Computed values

Within GGA-PBEsol, monoclinic In2AlN2As (Cm, #8) is found to have a ΔHf of -0.2 eV atom⁻¹.
monoclinic PbSnO2Cl2 (Pc, #7) was studied in rev-vdW-DF2, where its ΔHf equals -1.3 eV atom⁻¹.
InSb was studied in r²SCAN (remark: doubtful: it includes the strain energy of another functional's geometry), where its ΔHf equals -0.2 eV atom⁻¹. In the lab, it shows a formation enthalpy of -0.158 eV/atom (298.15 K).
MgSn2PbO4 (I4mm) was studied in PBE+D3(BJ), where its ΔHf equals -1.5 eV atom⁻¹.
Within GGA-PBE, rhombohedral Hf2CH (R-3m, #166) (remark: doubtful: it includes the strain energy of another functional's geometry) is found to have a ΔHf of -0.7 eV atom⁻¹.
Within SevenNet-l3i5 (machine-learned potential), orthorhombic Ti2Ni2GeSi (Pmn21, #31) is found to have a ΔHf of -0.8 eV atom⁻¹.
monoclinic La4N3H2F (P2/m, #10) was studied in PET-MAD-S 1.6 (machine-learned potential), where its ΔHf equals -1.7 eV atom⁻¹.
An isolated sheet of Pt4SeS5Te2 was studied in PBE+D3(BJ), where its ΔHf equals -0.3 eV atom⁻¹.